First-principles data

When CaCuZn [Imma] is calculated with r²SCAN, the calculated density is 5.104 g/cc, the mean nearest-neighbour (NN) spacing is 2.831 Å, the a-axis lattice constant is 5.369 Å, the cell parameter along the b axis is 5.435 Å, the cell length c is 7.539 Å and the avg. NN distance at the Cu site (6 neighbors) is 2.695 Å.

When Ag₃Tl₂BiO₆ [C2/m, monoclinic] is calculated with r²SCAN, the calculated density is 8.473 g/cc, the mean nearest-neighbour (NN) spacing is 2.132 Å, the a-axis lattice constant is 6.067 Å, the cell parameter along the b axis is 10.50 Å, the cell length c is 6.690 Å and the cell angle beta (conventional cell) is 107.4 °.

We ran r²SCAN on HfW2C3 [P-3m1] and found that its calculated density is 14.70 g/cc, its mean nearest-neighbour (NN) spacing is 2.205 Å, its a-axis lattice constant is 3.136 Å, its cell length c is 7.721 Å and its avg. NN distance at the W site (6 neighbors) is 2.195 Å.

When SrMgSi₃ [I-4m2, tetragonal] is calculated with r²SCAN, the calculated density is 3.090 g/cc, the mean nearest-neighbour (NN) spacing is 2.736 Å, the a-axis lattice constant is 4.515 Å, the cell length c is 10.34 Å and the mean first-shell distance ⟨R⟩ for the Si site is 2.605 Å.

We ran PBEsol on AgAlGe [F-43m, cubic] and found that its calculated density is 6.026 g/cc, its mean nearest-neighbour (NN) spacing is 2.648 Å, its a-axis lattice constant is 6.115 Å and its avg. NN distance at the Ag site (4 neighbors) is 2.648 Å.

We ran r²SCAN on HfMn₃P₂ [I4mm, tetragonal] and found that its calculated density is 8.169 g/cc, its mean nearest-neighbour (NN) spacing is 2.454 Å, its a-axis lattice constant is 3.579 Å, its cell length c is 12.86 Å and its mean first-shell distance ⟨R⟩ for the Mn site is 2.503 Å.

When CaLa₃Cd₄Si₄ [C2/m, monoclinic] is calculated with r²SCAN, the calculated density is 5.680 g/cc, the mean nearest-neighbour (NN) spacing is 2.821 Å, the a-axis lattice constant is 18.93 Å, the cell parameter along the b axis is 4.460 Å, the cell length c is 7.708 Å and the cell angle beta (conventional cell) is 113.7 °.

When ZrSnO₄ [P2₁/c, monoclinic] is calculated with r²SCAN, the calculated density is 6.064 g/cc, the mean nearest-neighbour (NN) spacing is 2.067 Å, the a-axis lattice constant is 5.809 Å, the cell parameter along the b axis is 4.812 Å, the cell length c is 5.786 Å and the cell angle beta (conventional cell) is 112.0 °.

We ran PBEsol on CsLiAu₂F₈ [Imm2, orthorhombic] and found that its calculated density is 5.265 g/cc, its mean nearest-neighbour (NN) spacing is 1.972 Å, its a-axis lattice constant is 5.362 Å, its cell parameter along the b axis is 6.359 Å, its cell length c is 12.69 Å and its avg. NN distance at the Li site (12 neighbors) is 3.104 Å.

We ran HSE06 on SrPbC₄N₄S₄ [C2, monoclinic] and found that its calculated density is 3.186 g/cc, its mean nearest-neighbour (NN) spacing is 1.518 Å, its a-axis lattice constant is 10.10 Å, its cell parameter along the b axis is 6.556 Å, its cell length c is 8.298 Å and its cell angle beta (conventional cell) is 89.88 °.

When CsRb₇Te₄ [Pm, monoclinic] is calculated with r²SCAN, the calculated density is 3.609 g/cc, the mean nearest-neighbour (NN) spacing is 3.653 Å, the a-axis lattice constant is 9.079 Å, the cell parameter along the b axis is 5.615 Å, the cell length c is 11.21 Å and the cell angle beta (conventional cell) is 90.56 °.

We ran PBEsol on Be₃RuTi₄ [Im-3m, cubic] and found that its calculated density is 5.100 g/cc, its mean nearest-neighbour (NN) spacing is 2.566 Å, its a-axis lattice constant is 5.926 Å, its average distance from Be to its 8 nearest neighbors is 2.566 Å and its average distance from Ru to its 8 nearest neighbors is 2.566 Å.